| compound | space group | method | isochoric specific heat capacity (298 K) [J/g·K] |
|---|---|---|---|
| orthorhombic cesium lead bromide | Pnma | r2SCAN+rVV10 | 0.212 |
| C4H4Li2O6 | C2221 | r2SCAN+rVV10 | 1.13 |
| Ga7AlSb8 | F-43m | r2SCAN+rVV10 | 0.253 |
| ZnGa2Se2S2 | C2 | r2SCAN | 0.375 |